Simulation summary

[ωB97X-D3(BJ)] gaseous GaCl2(hmds)⁺, doublet, cation of: (bis(trimethylsilyl)amido)dichlorogallium: Hirshfeld charge on the Ga atom = 0.56 e, Hirshfeld charge on each Cl atom = -0.12 e, Hirshfeld charge on the bis(trimethylsilyl)amido ligand = 0.67 e, Hirshfeld spin population on the Ga atom = 0.03, Hirshfeld spin population on each Cl atom = 0.01, Hirshfeld spin population on the bis(trimethylsilyl)amido ligand = 0.95